clean GaN(10-10) slab, surface Ga atom (bonded to 3 N, and to Br of the adsorbate; 0.1 Å above the adsorbate-free surface's top heavy atom) beside reacted HBr (split into Br (on Ga) and H (on N)), surface concentration Γ = 1.01 nm⁻²
functional: r²SCAN ΔSCF on r²SCAN+rVV10 geometries
remark: its lab check passed, but had no case like this; other products may be lower
Ga 2p3/2 core-level shift with respect to the substrate line: 0.59 eV
initial-state contribution to the Ga 2p3/2 core-level shift relative to the substrate peak: 0.38 eV
final-state (screening) contribution to the Ga 2p3/2 binding energy shift from the substrate line: 0.21 eV

amorphous InGaZnO4 surface at a coverage of 6.9 OH per nm², surface Ga atom (bonded to 5 O; 2.1 Å below the adsorbate-free surface's top heavy atom) beside intact adsorbed InCl3, surface concentration Γ = 0.86 nm⁻²
functional: PBEsol ΔSCF on r²SCAN+rVV10 geometries
remark: its lab check passed, but had no case like this; one small patch, and a learned potential made the glass; the surface is metastable, as it has a lower form; partly dissociated, with a bond stretched by over 18%; a bond of the surface opens
Ga 2p3/2 core-level shift with respect to the substrate line: 0.14 eV

clean GaAs(110) slab, surface Ga atom (bonded to 3 As, and to O of the adsorbate; 0.5 Å below the adsorbate-free surface's top heavy atom; one of 2 alike) beside reacted O3 (split into O2 (on As and Ga) and O (on Ga)), surface concentration Γ = 0.74 nm⁻²
functional: PBEsol ΔSCF on r²SCAN+rVV10 geometries
remark: its lab check passed, but had no case like this; other products may be lower
Ga 2p3/2 core-level shift with respect to the substrate line: 0.16 eV